DFT results

r2SCAN meta-GGA run on Rh2CuAl in P2/m, no. 10 finished: mean distance from the Rh site to its 12 nearest neighbours = 2.660 Å
GGA-PBEsol run on Co2Ag2CuRh in C2/m, no. 12 finished: mean distance from the Rh site to its 12 nearest neighbours = 2.710 Å
r2SCAN meta-GGA run on Cr3Rh7 in C2/m, no. 12 (remark: not the ground state) finished: mean distance from the Rh site to its 12 nearest neighbours = 2.680 Å
r2SCAN meta-GGA run on Rh2Pt2Cu3 in C2/m finished: mean distance from the Rh site to its 12 nearest neighbours = 2.667 Å